trigonal CuAl5 in P-3m1, No. 164 was studied in DFT-r2SCAN, where its a equals 2.810 Å and its lattice constant c equals 13.22 Å. A sheet of WMoS3Se in Pm (1 layer) was studied in MACE-MPA-0+D3(BJ) (machine-learned potential), where its cleavage energy Ecl equals 0.51 J/m2.